Calculated properties

Pd2In3Bi (space group Fmm2) by PET-OMat-S (machine-learned potential) -> bulk modulus 73 GPa
tetragonal TaNb7 (space group I4/mmm) by HSE -> bulk modulus 185 GPa
orthorhombic Mg2AsN3 (space group Cmc2_1) by PET-OMat-S (machine-learned potential) -> bulk modulus 127 GPa
Ru7Ir (space group P-6m2) by MACE-MPA-0 (machine-learned potential) -> bulk modulus 363 GPa
orthorhombic Ta7W (space group Cmmm) by EAM (force field) -> bulk modulus 204 GPa
cubic Mn2FeAs (space group F-43m) by PET-OMat-S (machine-learned potential) -> bulk modulus 186 GPa
orthorhombic LaYO3 (space group Imma) by MACE-MPA-0 (machine-learned potential) -> bulk modulus 120 GPa
Zr2Ti2Si3GeTe4 (space group Pm) by PET-MAD-S 1.6 (machine-learned potential) (remark: doubtful: it relaxed to a cell whose proportions differ from the given one's by over 8%) -> bulk modulus 38 GPa
Mo4Mn5CrCo2 (space group C2/m) by SevenNet-l3i5 (machine-learned potential) -> bulk modulus 177 GPa
orthorhombic CaIrIn (space group Pnma) by MACE-MPA-0 (machine-learned potential) -> bulk modulus 78 GPa
tetragonal MgLi2SiTe4 (space group I-42m) by PET-OMat-S (machine-learned potential) -> bulk modulus 27 GPa
orthorhombic LiO2Cl (space group Cmcm) by GGA-PBEsol -> bulk modulus 27 GPa
AlGa4NP4 (space group R3m) by PET-OMAD-S (machine-learned potential) -> bulk modulus 91 GPa
HfSnO4 (space group Cmmm) by GGA-PBEsol -> bulk modulus 209 GPa
hexagonal ZnCN2 (space group P6_3/mmc) by PET-MAD-S 1.6 (machine-learned potential) -> bulk modulus 119 GPa
monoclinic MgCd2Cu2O5 (space group Cm) by PET-OMat-S (machine-learned potential) (remark: not the ground state) -> bulk modulus 100 GPa
orthorhombic Lu4PdPtN4 (space group Cmmm) by PET-OMat-S (machine-learned potential) -> bulk modulus 157 GPa
tetragonal Ca2MgAg4Al3 (space group P-4m2) by MACE-MPA-0 (machine-learned potential) -> bulk modulus 54 GPa
tetragonal Ti5ZnCd2 (space group I4/mmm) by PET-OMAD-S (machine-learned potential) -> bulk modulus 102 GPa
tetragonal RuCo8 (space group I4/mmm) by SevenNet-l3i5 (machine-learned potential) -> bulk modulus 156 GPa
RhCoCdAl (space group F-43m) by MACE-MPA-0 (machine-learned potential) -> bulk modulus 154 GPa
tetragonal CuCo2GaTe4 (space group I-42m) by MACE-MPA-0 (machine-learned potential) (remark: not the ground state) -> bulk modulus 43 GPa
tetragonal Cu2Al (space group I4/mmm) by HSE -> bulk modulus 127 GPa
cubic CrMg6 (space group Fm-3m) by PET-OMat-S (machine-learned potential) (remark: not the ground state) -> bulk modulus 35 GPa